Calculated properties

At the PBEsol level, K2NaGaAs2 in Ibam (-1% biaxial strain in the (001) plane) (remark: doubtful) shows a hole eff. mass (directional harmonic avg.) of 0.360 mₑ. According to LDA, Sr2ScTaO6 in P4/mmm (+5.4% shear strain between [110] and [001]) (remark: doubtful) has a hole eff. mass (directional harmonic avg.) of 1.408 mₑ. At the PBEsol level, LaYNb2O8 in C2 (+2.25% shear strain between [100] and [010]) shows a hole eff. mass (directional harmonic avg.) of 1.808 mₑ, a strain energy E_s of 1.096 meV/atom and a shear stress component of 1.211 GPa. At the r2SCAN level, α-quartz SiO2 in P3221 (-1% biaxial strain in the (0001) plane) (remark: doubtful: the differences between the cells may be largely numerical noise or rounding) shows a hole eff. mass (directional harmonic avg.) of 3.304 mₑ. At the PBE level, Sc4Ga3BN8 in Pm shows a hole eff. mass (directional harmonic avg.) of 1.268 mₑ. According to GLLB-SC, a freestanding sheet of BiSbGa2Te6 (+1.5% biaxial strain in its plane) has a hole eff. mass (directional harmonic avg.) of 0.596 mₑ. According to PBE, InScO3 in R32 has a hole eff. mass (directional harmonic avg.) of 1.415 mₑ. According to PBE+D3, LuGaAl2O6 in R3 (+2.4% biaxial strain in the (10-10) plane) (remark: doubtful) has a hole eff. mass (directional harmonic avg.) of 2.916 mₑ. According to PBE+D3(BJ), Cs2AgBiIBr5 in I4mm has a hole eff. mass (directional harmonic avg.) of 0.333 mₑ. According to r2SCAN, Mg2SnSiO6 in R3 (+3% uniaxial strain along [0001]) (remark: doubtful) has a hole eff. mass (directional harmonic avg.) of 2.041 mₑ. According to LDA, CsNaF2 in P4/mmm (remark: doubtful) has a hole eff. mass (directional harmonic avg.) of 1.460 mₑ. At the PBE level, a sheet of W2S3Te (remark: doubtful) shows a hole eff. mass (directional harmonic avg.) of 3.210 mₑ.